{"compound": "Sn3SSe5", "space_group": "R3", "system": "+1.5% biaxial (0001) strain at constant perpendicular cell length", "method": "LAK", "electron effective mass [m0]": 0.33}
{"compound": "cubic ZrO2", "method": "LDA", "electron effective mass [m0]": 0.73}
{"compound": "MgZn2Se3", "space_group": "P3m1", "method": "revPBE", "electron effective mass [m0]": 0.14}
{"compound": "Ga2Se3", "space_group": "P6122", "method": "GGA-PBEsol", "electron effective mass [m0]": 0.12}
{"compound": "Ba2AlTaO6", "space_group": "P4/mmm", "system": "+2% biaxial (100) strain at constant perpendicular cell length", "method": "vdW-DF-C09", "electron effective mass [m0]": 0.41}
{"compound": "KLiTa2O6", "space_group": "R3", "method": "GGA-PBEsol", "electron effective mass [m0]": 0.71}
{"compound": "TaNbO5", "space_group": "Pmc21", "system": "-1.5% biaxial strain in the (001) plane", "method": "GGA-PBEsol", "electron effective mass [m0]": 0.72}
{"compound": "ScAl3O6", "space_group": "Cm", "method": "PW91", "remark": "doubtful", "electron effective mass [m0]": 1.00}